DFT results

compound, space group, case, functional, remark, result
cubic-derived (Fm-3m) ZrO2 (111) film with 5 layers of metal ions and vacuum on both sides, -, "at -3% biaxial strain, bare, held to its symmetry", PBEsol on r²SCAN+rVV10 geometries, not checked against measurements, energy of the equally strained crystal that it was cut from relative to the bulk monoclinic (P21/c) phase without strain 189.9 meV per cation
amorphous indium gallium zinc oxide with an atomic ratio of In:Ga:Zn = 2:2:1, -, "In atom (bonded to 5 O at 2.05 to 2.24 Å), defect-free, quenched sample 2", r²SCAN with semicore states, "such values missed their lab check, which had only other elements; a learned potential made the glass; the sign means little, as η is near 1", quadrupole coupling C_Q of ¹¹⁵In 174 MHz
acetylacetone (enol) adsorbed on bare β-Ga2O3(010), -, "coverage 0.73 per nm², intact", r²SCAN+rVV10, "the surface is metastable, as it has a lower form; at best metastable, as a reacted form is lower in r2SCAN+rVV10; a bond of the surface opens", net Bader charge on the adsorbate 0.11 e; vacuum level shift on adsorption -0.44 eV
solution-phase binding step Cl⁻ + [InCl4(H2O)2]⁻ ⇄ [InCl5(H2O)]²⁻ + H2O (solvent: water), -, -, ωB97M-V/C-PCM//B3LYP-D4 with no outer waters, the same calculation in ωB97M-V/SMD missed its lab check, log10 of the binding constant at 25 °C 1.5
"Al2O3 (amorphous, 7.2 surface F per nm²)", -, "reaction F* + MoOCl4 → MoOFCl4* (bound by one of its O in the place of that F), 1.11 nm² cell", ωB97M-V//r²SCAN+rVV10, not checked against measurements; one patch of a glass that a learned potential made; the slab has a lower form, reaction energy (from the separated reactants to the adsorbed products) -0.43 eV
α-cristobalite SiO2(101) with 4.9 single silanols per nm², -, "surface O atom (bonded to Si, and to Si of the adsorbate; 0.1 Å above the adsorbate-free surface's top heavy atom) beside the adsorbed product of the step O-SiH(NMe2)2* + H → O-SiH(NMe2)* + HNMe2 (earlier: SiH(NMe2)3 binds at O-H and loses NMe2 as HNMe2), coverage 0.61 per nm²", r²SCAN+rVV10, the product may have lower forms, bond length O-Si 1.62 Å; bond length O-Si (to the adsorbate) 1.63 Å
gas-phase reaction TiI4 + H2O → TiI3(OH) + HI, -, -, transition-state theory on CCSD(T)//PBE0-D3(BJ), not checked against measurements; the barrier from the reactants' complex may be much higher, log10 of the rate per molecule in s⁻¹ under 100 Pa of the co-reactant (200 °C) -2.1; log10 of the rate per molecule in s⁻¹ under 100 Pa of the co-reactant (300 °C) -1.1; log10 of the rate per molecule in s⁻¹ under 100 Pa of the co-reactant (400 °C) -0.3
single Li atom on freestanding 1H-WSe2 monolayer with one Se vacancy in the top Se layer, -, "where it lands from above, in a periodic sheet of 80 atoms", r²SCAN+rVV10, -, highest filled level relative to the vacuum (on the atom's side) -4.48 eV; lowest empty level relative to the vacuum (on the atom's side) -3.82 eV
the reaction OH* → H* + O* on Si-terminated tetragonal MoSi2(112) precovered with 14.5 O per nm², -, 1.24 nm² cell, rev-vdW-DF2, "this method missed its lab check on clean surfaces' barriers; the surface itself rearranges; the layer rearranges into a lower form than its reference; the layer has a lower arrangement that the search missed; counts from the reactant's rearranged layer; the top may be too high, as its layer is in a higher form than the reactant's; may include a further rebuilding of the surface", activation barrier from the adsorbed reactant 1.15 eV
amorphous In-Ga-Zn oxide (In:Ga:Zn = 1:3:6), -, "O atom (bonded to 4 Zn at 1.94 to 1.99 Å), defect-free, quenched sample 2", r²SCAN, such values missed their lab check; a learned potential made the glass, quadrupole coupling C_Q of ¹⁷O 1.37 MHz; field-gradient asymmetry η 0.76
gas-phase reaction TiCl(NH2)3 → TiCl(NH2)2 + NH2, -, -, a collision-limit estimate on r²SCAN-D4//PBE0-D3(BJ), not checked against measurements, log10 of an upper bound on the high-pressure rate constant in s⁻¹ (200 °C) -20.3; log10 of an upper bound on the high-pressure rate constant in s⁻¹ (300 °C) -13.5; log10 of an upper bound on the high-pressure rate constant in s⁻¹ (400 °C) -8.8
Os, P63/mmc, "free-standing 1.16 nm diameter [10-10] nanowire, 36 atoms per repeat", RPBE on rescaled r²SCAN geometries, functionals differ widely on its moments, largest atomic magnetic moment 0.24 μB; lowest atomic magnetic moment (negative if opposed to the largest) 0.00 μB; net sum of the atomic magnetic moments (per 36-atom cell) 1.78 μB
"Zn and Ti co-doped wurtzite AlN (25% and 25% of cation sites, respectively)", -, "stress-free, one quasi-random Al24Zn12Ti12N48 cell", r²SCAN+rVV10, -, effective coordination number of N 3.8; mean bond length of N 1.923 Å
La2Rh2Cd, P4/mbm, r2SCAN structure, r²SCAN + Boltzmann transport with a constant mean free path, not checked against measurements, "transverse orbital magnetoresistance Δρ/ρ (averaged over three axes, with field times mean free path at 100 T nm) 2.4 %; transverse orbital magnetoresistance Δρ/ρ (averaged over three axes, with field times mean free path at 1000 T nm) 50 %; longitudinal orbital magnetoresistance Δρ/ρ (averaged over three axes, with field times mean free path at 100 T nm) 0.98 %; longitudinal orbital magnetoresistance Δρ/ρ (averaged over three axes, with field times mean free path at 1000 T nm) 21 %"
gaseous Ge(OH)(dmap)⁻, -, "doublet, rearranged, anion of: (1-dimethylamino-2-propoxo)(hydroxo)germanium", ωB97X-D3(BJ), the ion is at best metastable, zero-point energy 5.034 eV
reaction Ru(EtCp)2* → Ru(EtCp)* + (EtCp)* on Ru(0001) precovered with 7.5 O per nm², -, 1.59 nm² cell, optB88-vdW//rev-vdW-DF2, the same calculation in rev-vdW-DF2 missed its lab check on clean surfaces' barriers; DFT didn't follow the whole path, activation barrier from the adsorbed reactant 1.59 eV; energy of the transition state relative to the gas-phase reactant 0.18 eV